Calculated properties

* interstitial C near the interface of SiO2 on the polar faces of 4H-SiC, 2.1 Å into the amorphous SiO2 from interface 1, the Si face, (0001), of 4H-SiC against SiO2, bonded to 1 O at charge +2, bonded to 1 H + 1 O + 1 Si at charge -1: DFT (r2SCAN) (remark: one site in one model; a metastable level in HSE06; the defect moves or rebonds away from this site; the same calculation in HSE06 missed its lab check) transition level above valence band of 4H-SiC (+1/0) 0.11 eV
* near-interface carbon interstitial in Al2O3/4H-SiC(0001), 0.6 Å into a-Al2O3 from interface 2 (C-face 4H-SiC(000-1)/Al2O3), coordinated by 1 C and 1 O in charge state +2, by 1 Al, 1 C and 1 O in charge state -4: TASK (remark: one site in one model; includes a wider rearrangement of the stack; not converged with the cell's size; the same calculation in HSE06 missed its lab check) transition level above valence band of 4H-SiC (0/-4) 1.48 eV